formula	space group	case	theory	remark	result
ordered W0.75Mo0.25C	Cmm2	-	PBEsol	-	bulk modulus 400 GPa
Se4O9	R-3	-3% biaxial strain parallel to (0001)	r²SCAN+D3(BJ)	-	lowest optical phonon at the zone centre (negative if imaginary) 78.94 cm⁻¹
Ba2LaSbO6	C2/m	-	HSE06	-	computed smallest direct gap 5.827 eV
indium phosphate	I-4	-	optB86b-vdW	doubtful: it includes the strain energy of another functional's geometry	formation energy -2.04 eV per atom
IrRhZnGa	F-43m	-	r²SCAN	-	lattice constant a 5.997 Å; density 13.25 g/cm³; mean distance to the nearest neighbour 2.597 Å; shortest distance from Ga to its first shell of neighbours 2.597 Å; longest distance from Ga to its first shell of neighbours 2.597 Å
V2Ga intermetallic	I4/mmm	-	HSEsol	-	density of states within about 0.2 eV of the Fermi level 0.471 states/eV per atom; mean Fermi velocity 4.725 10⁵ m/s
Zr6Ti4CuAg	I4/mmm	-	HISS	-	computed band gap 0.00 eV
CoGe2N2S2	C2/m	at 2 GPa	LDA	-	computed band gap 0.00 eV
cesium calcium arsenide (CsCaAs)	P4/nmm	-	SevenNet-l3i5 (machine-learned potential)	-	volume 39.0 Å³ per atom
AuAgCu2 intermetallic	P4/mmm	-	HISS	-	computed band gap 0.00 eV
MgInAlSeS3	P1	-	optB88-vdW	doubtful	hole mass (harmonic mean over directions) 1.272 m_e
HfZr3Ag2	P4mm	-	PBEsol	-	lowest optical phonon at the zone centre (negative if imaginary) 70.21 cm⁻¹